| Compound | Symmetry | Case | Method | Remark | Result |
|---|---|---|---|---|---|
| amorphous SiO2 with 1.4 free OH per nm² | - | etch step (*O)3SiF + HCl(g) → (*O)2SiClF + *OH (HCl breaking the Si-O back bond), at the Si that starts bonded to F at 1.58, O at 1.63, O at 1.63 and O at 1.65 Å, whose 1.65 Å bond breaks, 1.45 nm² cell | r2SCAN+rVV10 | one patch of a glass that a learned potential made; one site of one small amorphous model; other bonds change too; the surface is metastable, as it has a lower form | transition-state shift in the cell's outward dipole moment, referenced to the surface before the step -0.41 e Å; out-of-plane dipole change per cell with the reaction products still adsorbed (relative to the surface before reaction, positive outwards) -0.07 e Å |
| a free-standing (001) film of 6 cation layers cut from polar orthorhombic (Pca21) Hf0.5Zr0.5O2 | - | polar axis c, Hf and Zr in alternate planes, with 2 NH3 taken up on each face per 26 Å² cell, faces named by its polarization as cut | r2SCAN on r2SCAN+rVV10 geometries | not checked against measurements; the film left that phase as it relaxed, and what it became depends on the search; rough, as the bare film leaves this phase | average adsorption energy E<sub>ads</sub> per NH<sub>3</sub> molecule, referenced to the clean slab (negative if favourable) -0.791 eV |
| lanthanum-doped wurtzite AlN (25% of cation sites) with dopants filling consecutive basal planes in turn | - | stress-free, Al36La12N48 cell | GGA-PBEsol | the same calculation in r2SCAN+rVV10 missed its lab check; the cell is held, and may deform if free | ε<sub>∞</sub>,⊥ 7.63; electronic contribution-only relative permittivity ε<sub>∞</sub>,33, 3 ∥ c 6.23 |
| perovskite SrTiO<sub>3</sub>:Ba (3 Ba_Sr per 4 f.u.) | - | lowest arrangement found, (001) film at -3% biaxial strain, space group P4mm, pseudocubic axes a ≤ b | r2SCAN+rVV10 | not checked against measurements; for one orientation of the dopants; omits the quantum motion that keeps real SrTiO3 non-polar; includes local shifts around the defects | average polar displacement of Ti along a 0.000 Å; avg. Ti polar shift ∥ b 0.000 Å; site-averaged Ti polar displacement δ<sub>c</sub> 0.224 Å |
| the gas-phase dissociative electron attachment e⁻ + Zn(acac)2 → Zn(acac) + acac⁻ | - | acac: acetylacetonato | r2SCAN-D4//ωB97X-D3(BJ) | not checked against measurements | thermochemical threshold at 0 K 1.49 eV |
| gas-phase ion-pair formation e⁻ + MoCl(PMe3)2 → MoCl(PMe3)⁻ + PMe3⁺ + e⁻ | - | - | r2SCAN-D4//ωB97X-D3(BJ) | not checked against measurements | thermochemical threshold at 0 K 8.18 eV |
| amorphous InGaZnO4 (cooled at 3 K/ps) | - | In atom (with a share of the trapped electrons; neighbours O at 2.09, 2.18, 2.23 and 2.28 Å; nearest metal Zn at 2.81 Å; 1.86 Å from the defect) at an O vacancy (charge 0; the missing O was bonded to 2 In and 1 Zn; nearest metals Zn at 1.6 Å, In at 1.9 Å, In at 1.9 Å, Ga at 3.3 Å and Zn at 3.6 Å) | LAK ΔSCF on r2SCAN geometries | not checked against measurements; a learned potential made the glass | In 3d XPS binding energy shift vs. the mean over In atoms in the defect-free film -0.06 eV |
| HfCl<sub>4</sub> + clean bixbyite Y<sub>2</sub>O<sub>3</sub>(111) system | - | coverage 0.52 per nm², reacted: split into HfCl3 (on O and Y) and Cl (on Y), 1 Hf-Cl bond opened | HSE06-D3//r2SCAN+rVV10 | not checked against measurements; other products may be lower | energy of reactive adsorption from the gas phase, negative for exothermic adsorption -5.76 eV |
| antiparallel bilayer of BN in Ab Ac stacking | - | sites lettered from the bottom, anions in capitals | HSE06-D3(BJ) on r2SCAN+rVV10 geometries | not checked against measurements; sensitive to the layer spacing, which this method didn't relax | energy relative to Ab Ba stacking 20.69 meV per unit cell |
| non-crystalline HfO<sub>2</sub> with 6.7 surface OH groups per square nanometer | - | reaction [C4H10N]* + HfCp(NMe2)3 → NMe2* + [C4H10N]Hf(C5H5)(NMe2)2 (HfCp(NMe2)3 = (cyclopentadienyl)tris(dimethylamido)hafnium) at a full inhibitor layer of butylamine (bound by BuNH2 + OH* → C4H10N* + H2O; 4.2 per nm²), less one molecule per cell,, 1.19 nm² cell | optB88-vdW//r2SCAN+rVV10 | not checked against measurements; in the adsorbed product the ligand only bridges to the surface; one patch of a glass that a learned potential made | final-state energy with products adsorbed, relative to reactants at infinite separation -0.08 eV |
| aqueous cleavage of the Si-O bond of Si(OSi(OH)3)2F-OSi(OH)3 (a cluster model of SiO2) by water | - | 3 further explicit waters, in pure water, associative path | PBE0-D3(BJ)/SMD//B3LYP-D4 | this method missed its lab check | Gibbs free energy of the reactant complex relative to the separated reactants at 25 °C -14.0 kJ/mol; G<sub>rel</sub> of the 1st intermediate (adduct, T = 25 °C, referenced to separated reactants) 47.2 kJ/mol; G(TS2) − G(separated reactants) for H transfer at 25 °C 53.7 kJ/mol; G(INT2, adduct) − G(separated reactants) at 25 °C 51.0 kJ/mol; G<sub>rel</sub> of the 3rd TS (H transfer, T = 25 °C, zero at separated reactants) 56.8 kJ/mol; Gibbs energy of the third reaction intermediate (adduct) minus the summed Gibbs energies of the individual reactants at 25 °C 53.2 kJ/mol |
| vitreous Al<sub>2</sub>SiO<sub>5</sub> | - | reaction Al-O + H2O → Al-OH + H-O of one molecule with one Al-O bond, at one 1.87 Å bond picked as typical, with the attacked Al bonded to 5 O, and the leaving O to 4 Al at angles of 84°, 123° and 138° to the bond | r2SCAN+rVV10 | not checked against measurements; a learned potential made the glass; other bonds change too; the search is unsure in glasses with a metal | energy of the molecular precursor state relative to the gas-phase molecule plus the empty glass -0.51 eV |
| bare ruthenium(0001) | - | (cyclopentadienyl)tris(dimethylamido)hafnium adsorbed on a full inhibitor layer of butylamine (bound by BuNH2 → C4H10N* + ½ H2; 2.5 per nm²), less one molecule per cell,, 1.57 nm² cell | r2SCAN+rVV10 | not checked against measurements | molecular ΔE<sub>ads</sub> (negative for binding) -1.98 eV |
| unsupported 8-cation-layer (110) slab cleaved from ferroelectric o-ZrO<sub>2</sub> (Pca21) | - | polar axis c, with 3 H2O taken up on each face per 37 Å² cell | PBEsol on r2SCAN+rVV10 geometries | not checked against measurements; sensitive to the arrangement of H | absolute vacuum-level difference between the two surfaces 0.01 eV |
| Si(100) 2×1 with both atoms of every dimer bearing one H | - | etch step (*Si)Si(OH)3 + H2O2(g) → *Si(OH) + Si(OH)4(g) (H2O2 breaking the last Si-Si back bond; once the site has reacted with 2 H2O), 1.18 nm² cell | ωB97M-V//r2SCAN+rVV10 with a CCSD(T) cluster correction | r2SCAN+rVV10 missed its lab check on barriers; a lower path may exist | E(TS) − E(adsorbed state) 1.10 eV; apparent activation barrier relative to the separated reactants 0.64 eV; reverse barrier height referenced to the adsorbed products 6.52 eV |
| H-containing amorphous SiOCN (11 at.% H, simulated as Si<sub>40</sub>O<sub>40</sub>N<sub>18</sub>C<sub>10</sub>H<sub>14</sub>) | - | reaction Si-C + H2 → Si-H + H-C of one molecule with one Si-C bond, at one 1.93 Å bond picked as typical, with the attacked Si bonded to 1 O, 1 N and 2 C, and the leaving C to 4 Si at angles of 102°, 107° and 113° to the bond | PBE0-D3(BJ) on r2SCAN+rVV10 geometries | the glass is a bond-switching model | theoretical Γ-point band gap of the cell before the molecule is introduced 6.04 eV; theoretical cell bandgap at the Γ point with the molecule adjacent, prior to reaction 6.10 eV; theoretical gamma-point energy gap of the simulation cell at the TS geometry 5.72 eV; theoretical Γ–Γ gap of the periodic cell in the product configuration 5.96 eV |
| non-crystalline TiO<sub>2</sub> with 4.1 surface OH groups per square nanometer | - | reaction [C4H9S]* + MoCl5 → Cl* + [C4H9S]MoCl4 at a full inhibitor layer of butanethiol (bound by BuSH + OH* → C4H9S* + H2O; 2.7 per nm²), 1.46 nm² cell | rev-vdW-DF2//r2SCAN+rVV10 | not checked against measurements; from a constrained structure, not a true saddle; one patch of a glass that a learned potential made; the products lie above the transition state | ΔE<sub>TS</sub> (vs. separated reactants) -1.32 eV |
| Ir(hfac)(CO) adsorbed on Ir(111) | - | hfac: hexafluoroacetylacetonate | optB88-vdW//rev-vdW-DF2 | the same calculation in rev-vdW-DF2 missed its lab check | ΔE<sub>f</sub> (vs. Ir(s), CH<sub>4</sub>(g), H<sub>2</sub>O(g), HF(g), H<sub>2</sub>(g)) 10.06 eV |
| aqueous reaction SiF<sub>3</sub>-N(SiH<sub>3</sub>)<sub>2</sub> + HF + H<sub>3</sub>O⁺ (Si–N cleavage, silicon nitride cluster model) | - | 3 further explicit waters, etchant at 1 mol/L, its parts already together, an alternative to the lowest path found, associative path | LC-ωPBE-D3(BJ)/SMD//B3LYP-D4 | this method missed its lab check; ωB97M-V's Si-N barriers are far below those from measured etch rates | ΔG‡ at 25 °C (maximum rise in G from the reactants or any prior minimum) 50.5 kJ/mol |
| zinc-blende GeSi | F-43m | interstitial C | DD-RSH-CAM | a lower state may be missing; this method missed its lab check | (+/0) level relative to the valence band maximum 0.30 eV; donor ionization energy (+/0) 0.71 eV; acceptor ionization energy (0/−) 0.86 eV; (0/−) level's depth below the conduction band minimum 0.15 eV |
| rutile GeO<sub>2</sub> | P4<sub>2</sub>/mnm, #136 | vacancy–silicon defect pair (VGe–SiGe), in its lowest form at each charge | r²SCAN | not checked against measurements | relaxation volume in charge state -2 with the Fermi level at the valence band maximum 0.7 Å3; Ω<sub>rel</sub> for q = -2 with E<sub>F</sub> at the conduction-band minimum -15.8 Å3 |
| gas-phase reaction InMe2(dmp) + NH3 → InMe2(NH2) + NMe2Pr | - | dmp: 3-dimethylaminopropyl | transition-state theory on ωB97M(2)//PBE0-D3(BJ) | not checked against measurements; the barrier from the reactants' complex may be much higher | lg(k′/s⁻¹) at 200 °C and 100 Pa coreactant partial pressure, pseudo-first-order -10.8; lg(k′/s⁻¹) at 300 °C and 100 Pa coreactant partial pressure, pseudo-first-order -8.5; lg(k′/s⁻¹) at 400 °C and 100 Pa coreactant partial pressure, pseudo-first-order -6.9 |
| tetragonal (P42/nmc) ZrO2 with Mg on 3.12% of the cation sites and compensating vacancies on 1.56% of the O sites | - | clamped to the polar phase's (001) plane at -1% biaxial strain, in its own lowest orientation, one quasi-random Zr31MgO63 cell | r2SCAN+rVV10 | - | effective coordination number of Mg 5.0; average length of bonds to Mg 2.093 Å; effective coordination number of Zr 6.7; average length of bonds to Zr 2.149 Å; effective coordination number of O 3.4; average length of bonds to O 2.148 Å |
| the fourth transition state in the aqueous cleavage of the Si-O bond of Si(OH)2F-OSi(OH)3 (a cluster model of SiO2) by water (helped by NH4⁺) | - | 3 further explicit waters, etchant at 1 mol/L, associative path; at this point: Si-O breaks | ωB97M-V/SMD//B3LYP-D4 | - | Si-O Wiberg bond order (bond to the leaving group) 0.20; q<sub>IAO</sub>(central Si) 1.97 e; q<sub>IAO</sub>(leaving O) -0.88 e |